Computed values

- PtPd$_3$Mn$_2$ [Cmmm, orthorhombic]: r²SCAN Mn-site V$_{zz}$ -0.33 ×10²¹ V/m², EFG asymmetry (Mn) 0.55, Mn quadrupolar coupling magnitude 2.63 MHz, highest ν$_{NQR}$(Mn) 0.749 MHz